Calculated properties

Calculations on atomic H adsorbed on bare Pd(111) (coverage 0.95 per nm²) with RPBE yield a shortest bond from adsorbate H to surface Pd of 1.81 Å.